Crystal, Symmetry, System, Functional, Remark, ¹⁷O A-tensor eigenvalue of smallest magnitude [MHz], ¹⁷O HFC principal value A_ii (second largest in magnitude) [MHz], Oxygen-17 hyperfine interaction tensor eigenvalue farthest from zero [MHz], Core contribution to the ¹⁷O Fermi contact term [MHz]
α-quartz silicon dioxide, -, "V_O defect, charge -1, spin 1/2, about C1 symmetry, nucleus: O with 2 Si at 1.58 to 1.70 Å, 1.7 Å from the atom with the most spin", HSE06, "a lower, rearranged state exists", -99.1, -101, -128, 5.60
β-Ga2O3, C2/m, "Co on Ga's site, charge +1, spin 1/2, on the Ga site with 6 O at a mean 2.00 Å, about Cs symmetry, nucleus: O with 3 Ga at 1.91 to 2.10 Å and 1 Co at 1.95 Å, 1.95 Å from the atom with the most spin, mean of 2 alike", HSE06, -, -4.20, -6.89, 10.8, -4.62
monoclinic zirconium oxide, -, "C_i defect, charge +3, spin 1/2, about C1 symmetry, nucleus: O with 4 Zr at 2.12 to 2.27 Å, 3.02 Å from the atom with the most spin", HSE06, this charge is never the stable one, -2.58, -2.65, -11.5, 2.20
rutile SnO2, P42/mnm, "vacancy of Sn, charge -1, spin 1/2, about C1 symmetry, nucleus: O with 3 Sn at 2.05 to 2.09 Å, 2.57 Å from the atom with the most spin", HSE06, the state is in doubt, -4.42, -4.96, -22.8, 4.59
wurtzite zinc(II) oxide, -, "Mg_Zn-V_Zn pair, charge 0, spin 1, about C1 symmetry, nucleus: O with 3 Zn at 2.00 to 2.01 Å, 3.66 Å from the atom with the most spin", HSE06, -, 34.8, 35.0, -152, 53.7
InGaZnO4, P2/m, "Mg on Zn's site next to interstitial F, Ga and Zn ordered in rows, charge 0, spin 1/2, about C1 symmetry, nucleus: O with 1 Ga at 1.88 Å and 2 Zn at 1.97 to 2.02 Å, 2.27 Å from the atom with the most spin", HSE06, "a lower, rearranged state exists", -21.9, -22.3, -181, 45.2
monoclinic hafnium dioxide, -, "H_i defect, charge 0, spin 1/2, about C1 symmetry, nucleus: O with 4 Hf at 2.12 to 2.25 Å and 1 H at 2.20 Å, 2.2 Å from the atom with the most spin", HSE06, this charge is never the stable one, -23.3, -23.5, -47.6, 6.09
alpha-aluminium oxide, "R-3c, No. 167", "C_O defect, charge +3, spin 1/2, about C1 symmetry, nucleus: O with 1 C at 1.43 Å and 3 Al at 1.95 to 2.07 Å, 1.43 Å from the atom with the most spin", HSE06, -, 3.73, 5.18, -34.4, 8.66